Computed values

* oxygen vacancy near the a-HfO2/a-In3GaZn2O8 interface, 0.7 Å into the amorphous In3GaZn2O8 from interface 2, at a site bonded to 1 Hf + 3 In: r²SCAN (remark: one site in one model; one charge is only metastable; the glass itself may hold the carrier; not converged with the cell's size; a lower structure may be missing; the same calculation in HSE06 missed its lab check) transition level above valence band of amorphous In3GaZn2O8 (+2/+1) 2.05 eV, transition level above valence band of amorphous In3GaZn2O8 (+2/0) 1.67 eV
* substitutional Al on an In site with added H near the amorphous Al2O3/amorphous In3GaZn2O8 interface, 2.3 Å into the amorphous In3GaZn2O8 from interface 1: HSE06 (remark: one site in one model; one charge is only metastable; this method missed its lab check) transition level above valence band of amorphous In3GaZn2O8 (+1/0) 3.93 eV